Simulation summary

* Ba(SCN)<sub>2</sub> [C2/c]: DFT (r2SCAN) electronic dielectric constant 3.19, lowest optical phonon frequency at Γ 52 cm-1, ω<sub>max</sub>(Γ) with LO–TO splitting 2139 cm-1